Task: estimate the transition-state theory on HSE06-D3(BJ)//r²SCAN+rVV10 (no better than guessing on published processes) result for the initial uptake of dicarbonyl(cyclopentadienyl)(ethyl)ruthenium with no inhibitor on Cu2O(100) with 5.6 bridging OH per nm² (a model of copper's native oxide) versus amorphous SiO2 with 4.1 OH per nm² (precursor at 10 Pa) (remark: r2SCAN+rVV10 missed its lab check on sticking probabilities; first steps on ideal surfaces, not a film's selectivity; one patch of a glass that a learned potential made; the limits are for a further step that takes 1 s or no time; the slab has a lower form; this approach missed its lab check on selectivity; uptake on SiO2 is rough; uptake on oxidised Cu may be too high).
Answer: lower-bound log₁₀ uptake-rate ratio, oxidised Cu/SiO₂, at 350 °C -5.6 and upper limit of the common logarithm of the ratio of the uptake rate on oxidized copper to that on SiO₂ at 350 °C -3.4